GGA-PBEsol predicts that Rb2InBiI6 (R3) (remark: doubtful) has a direction-averaged optical dielectric constant of 7.374 and a directionally averaged long-wavelength refractive index of 2.716.

SG4 predicts that R-niobium(V) oxide (C2/m, #12) (uniaxial [001] strain of -3%) has a direction-averaged optical dielectric constant of 5.584 and a directionally averaged long-wavelength refractive index of 2.363. Measurements on unstrained Nb2O5 (B, C2/c) find a refractive index of 2.64 (at 632.8 nm).